{"compound": "LiMnOs3", "space_group": "P-1", "method": "r2SCAN", "E_f [eV/atom]": 0.00}
{"compound": "FeSnSe3", "space_group": "Cccm", "method": "r2SCAN+rVV10", "E_f [eV/atom]": -0.34}
{"compound": "Ta4P", "space_group": "Cmcm", "system": "nonmagnetic calculation", "method": "r2SCAN+rVV10", "E_f [eV/atom]": -0.49}
{"compound": "LiFeSe2", "space_group": "Cm", "method": "r2SCAN+rVV10", "E_f [eV/atom]": -0.73}
{"compound": "Mo3Cr", "space_group": "P4/nmm", "method": "r2SCAN", "E_f [eV/atom]": 0.09}
{"compound": "Cu2Au2O5", "space_group": "I41/a", "method": "r2SCAN+U", "E_f [eV/atom]": -0.47}
{"compound": "Zn3O2(CO3)", "space_group": "P21", "method": "r2SCAN+rVV10", "E_f [eV/atom]": -1.59}
{"compound": "Mo2CoNiPt3", "space_group": "Pmmn", "method": "r2SCAN", "E_f [eV/atom]": -0.19}
{"compound": "Mn2O(AsO4)", "space_group": "C2/c", "method": "r2SCAN", "E_f [eV/atom]": -1.75}
{"compound": "HgNi5O6", "space_group": "R-3m", "method": "r2SCAN+U", "E_f [eV/atom]": -1.09}
{"compound": "YRh(BO3)2", "space_group": "P-3", "method": "r2SCAN", "E_f [eV/atom]": -2.40}
{"compound": "LiSm2YTe5", "space_group": "Immm", "method": "r2SCAN", "E_f [eV/atom]": -1.41}
{"compound": "BiRuO5", "space_group": "P-1", "system": "nonmagnetic calculation", "method": "r2SCAN+rVV10", "E_f [eV/atom]": -0.97}
{"compound": "V3Fe3Sn4", "space_group": "P3m1", "method": "r2SCAN", "E_f [eV/atom]": -0.03}
{"compound": "Rb2K2ZrPo4", "space_group": "Pmmn", "method": "r2SCAN", "E_f [eV/atom]": -1.04}
{"compound": "CaBi2TeSe3", "space_group": "R3m", "method": "r2SCAN+rVV10", "E_f [eV/atom]": -0.92}